DFT results

| compound | space group | method | remark | result |
|---|---|---|---|---|
| BeAg₂SiTe₄ | I-42m | a fit to the RPA's screening (on r²SCAN's bands) | - | screening parameter 1.18 Å⁻¹ |
| Cu2CoO4 | Fd-3m | Boltzmann equation in r²SCAN+U | without scattering by electrons or spins | κ_lat anisotropy ratio (max/min) at room temperature from BTE calculations using r2SCAN with a Hubbard U correction 1.00; minimum over directions of the lattice thermal conductivity κ_l at room temperature from Boltzmann transport using r2SCAN with a Hubbard U correction 40.15 W/m·K; average κ_lat (r2SCAN+U, 300 K) 40.15 W/m·K |
| InAu₉Ag₂ | C2/m | r2SCAN meta-GGA | - | calculated density 16.39 g/cm3; energy above the lowest-energy combination of other phases 1 meV atom⁻¹; cohesive energy E_c 3.33 eV/atom; DOS at the Fermi level 0.27 per eV per atom |
| Nb3Mo3AlSn | R3 | r2SCAN meta-GGA | - | B_0 199 GPa |
| CrNdSrO₄ | I4mm | HSE06 with independent particles | - | Abbe number from the HSE06 band structure 36.5; HSE06 high-frequency dielectric constant in the independent-particle approximation 4.10; HSE06 absorption coefficient at 193 nm 34.39 per μm |
| Ti₃ScN₄ | R-3m | r2SCAN meta-GGA | - | shear elastic modulus 197 GPa; Young's modulus (Y) 476 GPa |
| Pb₂BO₃Br | P321 | r²SCAN with independent particles and HSE06's gap, at 589 nm | - | refractive-index anisotropy Δn at 589 nm (when below the direct energy gap) 0.020; sub-direct-gap refractive index n(589 nm) 2.05 |
| Ca4ZnO5 | I4 | r2SCAN meta-GGA | without LO-TO splitting | top zone-centre optical mode 454 cm⁻¹ |
| LuO₂H₂Cl (001) | P2₁/m | r²SCAN+rVV10 | - | γ_surf 0.40 J/m2 |
| Cr₄Cu₃LaO₁₂ | Im-3 | r²SCAN+U | - | volume per atom 9.8 Å³ per atom |
| MnCu₂Te₃ (100) | Imm2 | r2SCAN meta-GGA | - | γ_surf 0.19 J/m2 |
| Co-åkermanite (CoCa₂Si₂O₇) | - | r²SCAN+U | - | B_0 97 GPa |